Formula & Case & Method & Remark & Greatest recoil energy of any of the slab's H atoms [eV] \\
\hline
H-terminated Si(111) with 5.2 H per nm² replaced by Cl & one impact of a neutral 25 eV Ar atom, normal incidence at 0 K, aimed 0.1 Å off the highest Si, the path missing an H 1.5 Å above the top by 0.10 Å and a top-level Si by 0.10 Å & r²SCAN molecular dynamics & one trajectory, not a mean & 7.11 \\